formula & theory & work of separation [J/m²] & shortest distance across [Å] & interface dipole [eV] \\
\hline
Pm-3m BaZrO3(110) on P213 ZrOS(110) & r2SCAN+rVV10 & 1.75 & 2.00 & -1.06 \\
InP(110) covered by monoclinic Al2O3(100) & r2SCAN+rVV10 & 0.301 & 2.91 & 0.255 \\